DFT results

K2TeCl4I2 (I4/mmm)
functional: r²SCAN
calculated band gap: 1.86 eV

AgAuBaGe<sub>2</sub> (I-4m2)
functional: HSE06
calculated band gap: 0.00 eV

AuNbZr<sub>2</sub> (110) surface (P4/mmm), 9.7 Å thin film
functional: LDA
calculated band gap: 0.00 eV

CaSe<sub>3</sub>Sr<sub>2</sub> (Cmcm)
functional: PBEsol
calculated band gap: 1.63 eV

MgRhCoSi (F-43m), (110) surface, 6.2 Å film
functional: vdW-DF3-opt2
calculated band gap: 0.00 eV

Ag<sub>2</sub>S<sub>6</sub>TeV<sub>3</sub> (10-10) surface (P-62m), 9.4 Å thin film
functional: HSE06
calculated band gap: 0.00 eV

Hf<sub>5</sub>Ru<sub>6</sub>Zr (010) surface (Cmmm), 20.5 Å thin film
functional: HSE06
calculated band gap: 0.00 eV

MoNi<sub>8</sub>V (P4/m)
functional: HISS
calculated band gap: 0.00 eV

ordered In<sub>0.6</sub>Ga<sub>0.4</sub>As<sub>0.4</sub>Sb<sub>0.6</sub> (11-20) surface (R3m), 6.6 Å thin film
functional: HISS
calculated band gap: 0.89 eV

ordered Ba<sub>0.5</sub>Sr<sub>1.5</sub>SnO<sub>4</sub> (Amm2)
functional: HSE06
calculated band gap: 4.49 eV

OSc<sub>2</sub> (001) surface (I4<sub>1</sub>/amd), 12.0 Å thin film
functional: HSE12s
calculated band gap: 0.00 eV

Nb4AlC2As (P-6m2), (11-20) surface, 4.8 Å film
functional: HSE06
calculated band gap: 0.00 eV

Hg2TeS (P1)
functional: r2SCANh
calculated band gap: 1.29 eV

BaF<sub>6</sub>Re (R-3m)
functional: HISS
calculated band gap: 5.21 eV

Ba, (0001) film, about 14 Å thick, with Sr for the outermost Ba
functional: HSE12
calculated band gap: 0.00 eV

MgN<sub>2</sub>Zr, film, in (001) orientation,, ~11 Å thick ({11-20} of the parent hexagonal lattice), outermost Mg replaced by Ca
functional: r²SCAN
calculated band gap: 1.70 eV